Within r2SCAN+rVV10, rhombohedral germanium monoarsenide (GeAs) (space group R3m) (at 600 K) is found to have a lattice thermal conductivity of 14 W/(m K), an isotopically pure lattice thermal conductivity of 14 W/(m K), a lattice thermal conductivity in 100 nm grains of 7.6 W/(m K), a lattice thermal diffusivity of 8.1 mm²/s, an isochoric heat capacity of 1.69 MJ/(m³ K) and a heat capacity weighted anharmonic linewidth percent of frequency of 1.4.
rhombohedral CdInAsS (space group R3m) (at 600 K) was studied in r2SCAN+rVV10, where its lattice thermal conductivity (a) equals 4.9 W/(m K), its lattice thermal conductivity (b) equals 4.9 W/(m K) and its lattice thermal conductivity (c) equals 4.7 W/(m K).
Within r2SCAN+rVV10, monoclinic FeTaTe3 (space group P2_1/m) (at 300 K) is found to have a lattice thermal conductivity (a) of 1.6 W/(m K), a lattice thermal conductivity (b) of 7.5 W/(m K) and a lattice thermal conductivity (c) of 4.7 W/(m K).
GaNbO4 (space group C2/m) (at 600 K) was studied in r²SCAN, where its lattice thermal conductivity (a) equals 3.9 W/(m K), its lattice thermal conductivity (b) equals 5.8 W/(m K) and its lattice thermal conductivity (c) equals 4.2 W/(m K).